Calculated properties

We ran r2SCAN+rVV10 on RbTaBr6 [R-3] and found that its volume is 32 Å³ per atom.
When monoclinic AlBO$_{3}$ [P2$_{1}$/c, #14] is calculated with G0W0 from r2SCAN, before the exciton, the calculated band gap by G0W0, before the exciton is 9.88 eV.
When orthorhombic ZrGeSi [Fdd2, #43] (ISPIN = 1) is calculated with r²SCAN, the energy of formation is -0.5 eV per atom.
We ran r2SCAN+U on orthorhombic Al$_{2}$VO$_{4}$(PO$_{4}$) [Amm2, #38] and found that its net moment is 0.0 μB per atom.
We ran r²SCAN on Rb2TiSiO5 [C2/m] and found that its net moment is 0.0 μB per atom.
When hexagonal Ge2Sb2Te5 [P-3m1] is calculated with r2SCAN+rVV10, the density is 6.34 g/cm³, the energy above competing phases is 17 meV/atom and the cohesive energy is 3.00 eV/atom. Experimentally, it has a density of 6.441 g/cm³ (trigonal, X-ray density).
When monoclinic MnFe$_{4}$Ir$_{8}$ [Cm, #8] is calculated with r²SCAN, the volume is 14 Å³ per atom.
When monoclinic Rb$_{2}$CuBr$_{6}$ [C2/c, #15] is calculated with r2SCAN+rVV10, the volume is 35 Å³ per atom.
We ran r2SCAN+rVV10 on SrSe·2H2O [P4mm] and found that its density is 3.48 g/cm³, its energy above competing phases is 5 meV/atom and its cohesive energy is 3.85 eV/atom.
When orthorhombic WOs [Pmma, #51] is calculated with GGA-PBE, the energy of formation is 0.1 eV per atom.
We ran PBEsol+DMFT at 600 K with a fixed double counting, paramagnetic on CaFe2Ni3 [P6/mmm] (double counting: fixed, kelvin: 600) and found that its paramagnet's gap by DMFT is 0.0 eV, its paramagnet's largest lasting local moment along one axis by DMFT is 2.37 μB and its largest instantaneous local moment along one axis by DMFT is 2.61 μB.
We ran r2SCAN+rVV10 on CsDyMg2S4 [R-3m] and found that its density is 4.17 g/cm³ and its energy above competing phases is 107 meV/atom.
When orthorhombic Lu(OH)Se·H$_{2}$O [Pmm2, #25] is calculated with r2SCAN+rVV10, the net moment is 0.0 μB per atom.
When cubic Ar$_{2}$NaSbF$_{6}$ [Fm$\bar{3}$m, #225] is calculated with GGA-PBE, the density is 2.99 g/cm³, the energy above competing phases is 61 meV/atom and the cohesive energy is 3.01 eV/atom.
We ran HSE on orthorhombic MgBeF$_{4}$ [Cmcm, #63] and found that its calculated least direct gap is 9.66 eV.
We ran r2SCAN+rVV10 on orthorhombic CsMn$_{2}$AsS [Cmcm, #63] and found that its net moment is 0.0 μB per atom.
We ran r²SCAN on TlPuO3 [P4/mbm] and found that its largest atomic moment is 2.72 μB, its magnetisation is 0.43 T and its lead of parallel spins over the best other order is 2 meV per magnetic atom.
We ran r²SCAN on tetragonal Na$_{5}$NiO$_{2}$S [P4/mmm, #123] and found that its calculated least direct gap is 0.98 eV.
We ran r2SCAN+rVV10 on MgSc$_{2}$Se$_{4}$ spinel and found that its net moment is 0.0 μB per atom.
When tetragonal V$_{2}$FeB$_{2}$ [P4/mbm, #127] is calculated with r²SCAN, the net moment is 0.0 μB per atom.
We ran G0W0 from r2SCAN, before the exciton on monoclinic YIn$_{3}$Cl$_{6}$ [P2$_{1}$, #4] and found that its calculated band gap by G0W0, before the exciton is 4.72 eV.
We ran r²SCAN on tetragonal Li$_{2}$MnN$_{2}$ [I4$_{1}$/amd, #141] and found that its density is 4.11 g/cm³, its energy above competing phases is 275 meV/atom, its cohesive energy is 3.55 eV/atom and its states at Fermi level is 0.03 per eV per atom.
When monoclinic PtIrO$_{4}$ [P2/m, #10] is calculated with r²SCAN, the calculated band gap is 0.0 eV.
We ran r²SCAN on orthorhombic Cs$_{4}$FeS$_{2}$I$_{2}$ [Immm, #71] and found that its largest atomic moment is 3.00 μB, its magnetisation is 0.00 T and its lead of parallel spins over the best other order is -370 meV per magnetic atom.